PdCrO2 delafossite was studied in DFT (PBE) (remark: not the ground state), where its magnetic moment equals 0.72 μB/atom.